Be1 Cu1 [Pm-3m], pure shear stress on the (112) plane in the [-1-11] direction / DFT (r2SCAN) (remark: the structure may change to another form before the highest stress) / separation of the neighboring copper atoms pulled apart most when sheared to 24.5% strain 3.116 Å / separation of the neighboring copper atoms pulled apart most when sheared to 26.2% strain 3.147 Å / separation of the neighboring copper atoms pulled apart most when sheared to 28% strain 3.176 Å / separation of the neighboring copper atoms pulled apart most when sheared to 28.6% strain 3.186 Å / separation of the neighboring copper atoms pulled apart most when sheared to 29.2% strain 3.196 Å / separation of the neighboring copper atoms pulled apart most when sheared to 30.3% strain 3.214 Å